Calculated properties

Task: estimate the Boltzmann equation in r²SCAN+rVV10 result for SnGa4Sb2Te (space group I-4) (temperature: 300).
Answer: Tr(κ_L)/3 at 300 K from DFT (r2SCAN) and the Boltzmann transport equation 12.98 W/m-K, lattice thermal conductivity along the least conductive direction at 300 K (BTE, r2SCAN) 12.53 W/m-K, highest-to-lowest directional ratio of lattice thermal conductivity κ_l at 300 K obtained by solving the BTE with r2SCAN force constants 1.05, ⟨Γ/ω⟩ (phonon BTE, r2SCAN, 300 K) 0.79 % and coherence fraction κ_C/(κ_P + κ_C) at 300 K from r2SCAN BTE calculations 1.07 %

Task: estimate the Boltzmann equation in r²SCAN result for AgCu2AsTe4 (space group I-4) (temperature: 300) (remark: without scattering by electrons; metallic, and in good metals electrons carry most of the heat; the lattice part leaves out scattering by electrons, so may be too high).
Answer: Tr(κ_L)/3 at 300 K from DFT (r2SCAN) and the Boltzmann transport equation 2.29 W/m-K, lowest directional κ_L at 300 K (r2SCAN) 2.01 W/m-K and maximum-to-minimum directional phonon thermal conductivity ratio at 300 K from the r²SCAN functional 1.21

Task: estimate the Boltzmann equation in r²SCAN result for ZnMgO2 (space group Pna2_1) (temperature: 300).
Answer: Tr(κ_L)/3 at 300 K from DFT (r2SCAN) and the Boltzmann transport equation 24.96 W/m-K, lattice thermal conductivity along the least conductive direction at 300 K (BTE, r2SCAN) 23.59 W/m-K, highest-to-lowest directional ratio of lattice thermal conductivity κ_l at 300 K obtained by solving the BTE with r2SCAN force constants 1.14, ⟨Γ/ω⟩ (phonon BTE, r2SCAN, 300 K) 0.86 % and coherence fraction κ_C/(κ_P + κ_C) at 300 K from r2SCAN BTE calculations 1.01 %

Q: What does Boltzmann equation in r²SCAN give for MgGa2SiN4 (space group Pmn21) (temperature: 300)?
A: The Tr(κ_L)/3 at 300 K from DFT (r2SCAN) and the Boltzmann transport equation is 76.64 W/m-K, the lattice thermal conductivity along the least conductive direction at 300 K (BTE, r2SCAN) is 71.42 W/m-K, the highest-to-lowest directional ratio of lattice thermal conductivity κ_l at 300 K obtained by solving the BTE with r2SCAN force constants is 1.13, the r2SCAN average phonon linewidth-to-frequency ratio at 300 K is 0.4 % and the coherence fraction κ_C/(κ_P + κ_C) at 300 K from r2SCAN BTE calculations is 0.22 %.

Task: estimate the Boltzmann equation in r²SCAN result for ZnMg2Te3 (space group Cc).
Answer: Tr(κ_L)/3 at 300 K from DFT (r2SCAN) and the Boltzmann transport equation 10.68 W/m-K, lattice thermal conductivity along the least conductive direction at 300 K (BTE, r2SCAN) 10.15 W/m-K, highest-to-lowest directional ratio of lattice thermal conductivity κ_l at 300 K obtained by solving the BTE with r2SCAN force constants 1.12 and ⟨Γ/ω⟩ (phonon BTE, r2SCAN, 300 K) 0.92 %

Task: estimate the Boltzmann equation in r²SCAN+rVV10 result for BiRhTe (space group Pca21) (temperature: 300) (remark: without scattering by electrons).
Answer: Tr(κ_L)/3 at 300 K from DFT (r2SCAN) and the Boltzmann transport equation 10.50 W/m-K, lattice thermal conductivity along the least conductive direction at 300 K (BTE, r2SCAN) 10.12 W/m-K and highest-to-lowest directional ratio of lattice thermal conductivity κ_l at 300 K obtained by solving the BTE with r2SCAN force constants 1.07

Task: estimate the Boltzmann equation in r²SCAN+rVV10 result for Cd4HgTe5 (space group I-4) (temperature: 300).
Answer: Tr(κ_L)/3 at 300 K from DFT (r2SCAN) and the Boltzmann transport equation 1.41 W/m-K, lattice thermal conductivity along the least conductive direction at 300 K (BTE, r2SCAN) 1.27 W/m-K, highest-to-lowest directional ratio of lattice thermal conductivity κ_l at 300 K obtained by solving the BTE with r2SCAN force constants 1.17 and mean phonon Γ/ω (r2SCAN+vdW, 300 K) 3.9 %

Q: What does Boltzmann equation in r²SCAN+rVV10 give for MgInAlS4 (space group P3m1) (temperature: 300)?
A: The Tr(κ_L)/3 at 300 K from DFT (r2SCAN) and the Boltzmann transport equation is 10.68 W/m-K, the lattice thermal conductivity along the least conductive direction at 300 K (BTE, r2SCAN) is 1.41 W/m-K, the highest-to-lowest directional ratio of lattice thermal conductivity κ_l at 300 K obtained by solving the BTE with r2SCAN force constants is 10.84 and the mean phonon Γ/ω (r2SCAN+vdW, 300 K) is 1.2 %.

Q: What does Boltzmann equation in r²SCAN+rVV10 give for In3SbTe3 (space group Cm) (temperature: 300, grain: 20)?
A: The Tr(κ_L)/3 at 300 K from DFT (r2SCAN) and the Boltzmann transport equation is 1.65 W/m-K, the lattice thermal conductivity along the least conductive direction at 300 K (BTE, r2SCAN) is 1.12 W/m-K, the highest-to-lowest directional ratio of lattice thermal conductivity κ_l at 300 K obtained by solving the BTE with r2SCAN force constants is 2.23, the ⟨Γ/ω⟩ (phonon BTE, r2SCAN, 300 K) is 1.89 %, the coherence fraction κ_C/(κ_P + κ_C) at 300 K from r2SCAN BTE calculations is 2.99 % and the orientationally averaged lattice contribution to the thermal conductivity for a crystallite size of 20 nm at 300 K (vdW-corrected r2SCAN) is 0.821 W/m-K.

Task: estimate the Boltzmann equation in r²SCAN+rVV10 result for AlZnPSe (space group Pmn2_1) (temperature: 300).
Answer: Tr(κ_L)/3 at 300 K from DFT (r2SCAN) and the Boltzmann transport equation 15.94 W/m-K, lattice thermal conductivity along the least conductive direction at 300 K (dispersion-corrected r2SCAN) 13.97 W/m-K, κ_lat anisotropy (most conductive over least conductive direction) at T = 300 K in r2SCAN with a dispersion correction 1.32, mean phonon Γ/ω (r2SCAN+vdW, 300 K) 0.7 % and coherence fraction κ_C/(κ_P + κ_C) at 300 K from r2SCAN BTE calculations 0.50 %

Task: estimate the Boltzmann equation in r²SCAN result for defect chalcopyrite mercury gallium telluride (temperature: 300).
Answer: Tr(κ_L)/3 at 300 K from DFT (r2SCAN) and the Boltzmann transport equation 1.91 W/m-K, lattice thermal conductivity along the least conductive direction at 300 K (BTE, r2SCAN) 1.88 W/m-K, highest-to-lowest directional ratio of lattice thermal conductivity κ_l at 300 K obtained by solving the BTE with r2SCAN force constants 1.02 and r2SCAN average phonon linewidth-to-frequency ratio at 300 K 1.4 %

Task: estimate the Boltzmann equation in r²SCAN result for LaTlF4 (space group Pnma) (temperature: 300).
Answer: Tr(κ_L)/3 at 300 K from DFT (r2SCAN) and the Boltzmann transport equation 0.95 W/m-K, lattice thermal conductivity along the least conductive direction at 300 K (BTE, r2SCAN) 0.60 W/m-K, highest-to-lowest directional ratio of lattice thermal conductivity κ_l at 300 K obtained by solving the BTE with r2SCAN force constants 2.19, ⟨Γ/ω⟩ (phonon BTE, r2SCAN, 300 K) 6.29 % and coherence fraction κ_C/(κ_P + κ_C) at 300 K from r2SCAN BTE calculations 35.70 %